Task: estimate the HSE result for LaIrSn3(100) (space group #107) (7.1 Å film) (remark: doubtful: it includes the strain energy of another functional's geometry).
Answer: surface energy 0.9 J/m2

Task: estimate the GGA-PBEsol result for GdNi4As2 (space group P42/mnm).
Answer: transverse speed of sound in a polycrystal 2.794 km/s and elastic Debye temperature 388.4 K